DFT results

hexagonal WMoS4 (#187), Nb replacing W, 1 out of 4; r2SCAN+rVV10 (remark: doubtful: it includes the strain energy of another functional's geometry); substitution energy E_sub: -0.89 eV
tetragonal Pd6ZnPb (#123), Al replacing Pb, 1 out of 4; SevenNet-l3i5 (machine-learned potential); substitution energy E_sub: -1.51 eV
monoclinic Al8Se7S (#6), I replacing Se (site 5 of 7), 1 out of 14; rSCAN (remark: doubtful: it includes the strain energy of another functional's geometry); substitution energy E_sub: 1.68 eV
monoclinic Sn2Si3Ge5 (#8), Ga replacing Si (site 2 of 3), 1 out of 9; DFT-PBE (remark: doubtful); substitution energy E_sub: -0.21 eV